Formula  Symmetry  Theory  Result
DyNiSn  P-62m  r2SCAN  Dy 5d contribution to N(EF) in states per eV per Dy atom 0.36; Ni 3d contribution to N(EF) in states per eV per Ni atom 0.30; Sn 5s contribution to N(EF) in states per eV per Sn atom 0.023; Sn 5p contribution to N(EF) in states per eV per Sn atom 0.18
Co3CuGa4  P4/mmm  r2SCAN  Co 3d contribution to N(EF) in states per eV per Co atom 0.50; Cu 3d contribution to N(EF) in states per eV per Cu atom 0.077; Ga 4s contribution to N(EF) in states per eV per Ga atom 0.025; Ga 4p contribution to N(EF) in states per eV per Ga atom 0.14
IrCu2Zn  I-4m2  r2SCAN  Ir 5d contribution to N(EF) in states per eV per Ir atom 0.93; Cu 3d contribution to N(EF) in states per eV per Cu atom 0.19; Zn 3d contribution to N(EF) in states per eV per Zn atom 0.018
HfZr  P-6m2  r2SCAN  Hf 5d contribution to N(EF) in states per eV per Hf atom 0.50; Zr 4d contribution to N(EF) in states per eV per Zr atom 0.70
Ba2MnTaS6  Fm-3m  r2SCAN  Ba 5d contribution to N(EF) in states per eV per Ba atom 0.034; Mn 3d contribution to N(EF) in states per eV per Mn atom 0.39; Ta 5d contribution to N(EF) in states per eV per Ta atom 0.084; S 3p contribution to N(EF) in states per eV per S atom 0.46
MoCr2Ge  P42/mmc  r2SCAN  Mo 4d contribution to N(EF) in states per eV per Mo atom 0.76; Cr 3d contribution to N(EF) in states per eV per Cr atom 0.65; Ge 4s contribution to N(EF) in states per eV per Ge atom 0.023; Ge 4p contribution to N(EF) in states per eV per Ge atom 0.15
La3Rh7Au2  R-3m  r2SCAN  La 5d contribution to N(EF) in states per eV per La atom 0.25; La 4f contribution to N(EF) in states per eV per La atom 0.044; Rh 4d contribution to N(EF) in states per eV per Rh atom 0.79; Au 5d contribution to N(EF) in states per eV per Au atom 0.15
Sr2Ag7Al12  P-6  r2SCAN  Sr 4d contribution to N(EF) in states per eV per Sr atom 0.39; Ag 4d contribution to N(EF) in states per eV per Ag atom 0.071; Al 3p contribution to N(EF) in states per eV per Al atom 0.33
Ti3GaN  Pm-3m  r2SCAN  Ti 3d contribution to N(EF) in states per eV per Ti atom 1.25; Ga 4s contribution to N(EF) in states per eV per Ga atom 0.004; Ga 4p contribution to N(EF) in states per eV per Ga atom 0.083; N 2p contribution to N(EF) in states per eV per N atom 0.085
SrAu2In2  I4/mmm  r2SCAN  Sr 4d contribution to N(EF) in states per eV per Sr atom 0.52; Au 5d contribution to N(EF) in states per eV per Au atom 0.11; In 5s contribution to N(EF) in states per eV per In atom 0.060; In 5p contribution to N(EF) in states per eV per In atom 0.59
BaZr3N4  P63/mmc  r2SCAN  Ba 5d contribution to N(EF) in states per eV per Ba atom 0.34; Zr 4d contribution to N(EF) in states per eV per Zr atom 0.39; N 2p contribution to N(EF) in states per eV per N atom 0.081
YSn2Ge  P4/mmm  r2SCAN  Y 4d contribution to N(EF) in states per eV per Y atom 0.45; Sn 5s contribution to N(EF) in states per eV per Sn atom 0.096; Sn 5p contribution to N(EF) in states per eV per Sn atom 0.34; Ge 4s contribution to N(EF) in states per eV per Ge atom 0.071; Ge 4p contribution to N(EF) in states per eV per Ge atom 0.47